Calculated properties

With r²SCAN+rVV10//rev-vdW-DF2, we obtain for a layer of adsorbed CH<sub>3</sub>C on Si-terminated HfSi(210) (lattice parameters b < c < a) (1.07 nm² cell) (remark: not checked against measurements) a mean formation energy per adsorbate (0.9 per nm², against CH4(g) and H2(g)) of 1.83 eV, a mean formation energy per adsorbate (1.9 per nm², against CH4(g) and H2(g)) of 1.78 eV, a mean formation energy per adsorbate (3.7 per nm², against CH4(g) and H2(g)) of 1.81 eV, a mean formation energy per adsorbate (5.6 per nm², against CH4(g) and H2(g)) of 2.00 eV, a mean formation energy per adsorbate (6.5 per nm², against CH4(g) and H2(g)) of 2.09 eV and a mean formation energy per adsorbate (7.5 per nm², against CH4(g) and H2(g)) of 2.16 eV.

Calculations on an adlayer of NH<sub>2</sub> on Al-terminated γ-TiAl(110) (1.37 nm² cell) with r²SCAN+rVV10//rev-vdW-DF2 (remark: not checked against measurements; the surface itself rearranges; the slab's lower magnetic state isn't used) yield a mean formation energy per adsorbate (5.8 per nm², against NH3(g) and H2(g)) of -0.86 eV and a mean formation energy per adsorbate (8.8 per nm², against NH3(g) and H2(g)) of -0.78 eV.

With RPBE//rev-vdW-DF2, we obtain for a layer of adsorbed CH on Si-terminated C49 TiSi<sub>2</sub>(021) (lattice parameters a < c < b) (1.36 nm² cell) (remark: not checked against measurements) a mean formation energy per adsorbate (0.7 per nm², against CH4(g) and H2(g)) of 1.05 eV, a mean formation energy per adsorbate (2.2 per nm², against CH4(g) and H2(g)) of 1.00 eV, a mean formation energy per adsorbate (3.7 per nm², against CH4(g) and H2(g)) of 1.00 eV, a mean formation energy per adsorbate (4.4 per nm², against CH4(g) and H2(g)) of 1.18 eV, a mean formation energy per adsorbate (5.9 per nm², against CH4(g) and H2(g)) of 1.44 eV and a mean formation energy per adsorbate (7.4 per nm², against CH4(g) and H2(g)) of 1.62 eV.

Calculations on H/NiAl(110) adlayer system with atomic H on the mixed Al/Ni termination (0.94 nm² cell) with optB88-vdW//rev-vdW-DF2 (remark: not checked against measurements; the surface itself rearranges) yield a mean formation energy per adsorbate (21.3 per nm², against H2(g)) of 0.04 eV and a mean formation energy per adsorbate (23.4 per nm², against H2(g)) of 0.08 eV.

Calculations on an adlayer of SiH3 on Si-terminated tetragonal MoSi2(112) (1.24 nm² cell) with RPBE//rev-vdW-DF2 (remark: not checked against measurements; the surface itself rearranges) yield a mean formation energy per adsorbate (8.1 per nm², against SiH4(g) and H2(g)) of 0.25 eV.

Calculations on CH<sub>3</sub>O adsorbed on Ni(111) (0.85 nm² cell) with RPBE//rev-vdW-DF2 (remark: not checked against measurements; the surface itself rearranges; at best metastable in rev-vdW-DF2; a forced packing, past saturation) yield a mean formation energy per adsorbate (11.8 per nm², against CH4(g), H2O(g) and H2(g)) of 2.65 eV.

With optB88-vdW//rev-vdW-DF2, we obtain for the (110) facet of CsCl-type RuSi, Ru/Si-terminated, with adsorbed SiF (0.97 nm² cell) (remark: not checked against measurements; the surface itself rearranges; at best metastable in rev-vdW-DF2) a mean formation energy per adsorbate (14.4 per nm², against HF(g), SiH4(g) and H2(g)) of -1.11 eV.

Calculations on Si-terminated Mo<sub>3</sub>Si(110) with an adlayer of OH (1.35 nm² cell) with rev-vdW-DF2 (remark: not checked against measurements) yield a mean formation energy per adsorbate (0.7 per nm², against H2O(g) and H2(g)) of -0.79 eV and a mean formation energy per adsorbate (8.9 per nm², against H2O(g) and H2(g)) of -0.89 eV.

With RPBE//rev-vdW-DF2, we obtain for an adlayer of dmap on Al-terminated θ-CuAl2(001) (1.83 nm² cell, dmap: 1-dimethylamino-2-propoxide) (remark: not checked against measurements; the surface itself rearranges; may be far too high, as forms that rebuild the surface were set aside) a mean formation energy per adsorbate (4.4 per nm², against CH4(g), H2O(g), NH3(g) and H2(g)) of 5.77 eV.

With optB88-vdW//rev-vdW-DF2, we obtain for an adlayer of SiCl on Ni/Si-terminated NiSi(111) (1.16 nm² cell) (remark: not checked against measurements; the surface itself rearranges) a mean formation energy per adsorbate (5.2 per nm², against SiH4(g), HCl(g) and H2(g)) of -1.36 eV.

With RPBE//rev-vdW-DF2, we obtain for CHC adsorbed on W(110) (1.14 nm² cell) a mean formation energy per adsorbate (0.9 per nm², against CH4(g) and H2(g)) of 1.34 eV, a mean formation energy per adsorbate (1.8 per nm², against CH4(g) and H2(g)) of 1.33 eV, a mean formation energy per adsorbate (2.6 per nm², against CH4(g) and H2(g)) of 1.31 eV, a mean formation energy per adsorbate (3.5 per nm², against CH4(g) and H2(g)) of 1.32 eV, a mean formation energy per adsorbate (4.4 per nm², against CH4(g) and H2(g)) of 1.50 eV and a mean formation energy per adsorbate (5.3 per nm², against CH4(g) and H2(g)) of 1.63 eV.

With rev-vdW-DF2, we obtain for Co/CoSi<sub>2</sub>(111) adlayer system with atomic Co on the Si termination (1.12 nm² cell) (remark: not checked against measurements; the surface itself rearranges; at best metastable in rev-vdW-DF2; lies above a mixture of thinner and denser layers in rev-vdW-DF2) a mean formation energy per adsorbate (13.5 per nm², against Co(s)) of 0.30 eV, a mean formation energy per adsorbate (16.1 per nm², against Co(s)) of 0.31 eV and a mean formation energy per adsorbate (21.5 per nm², against Co(s)) of 0.31 eV.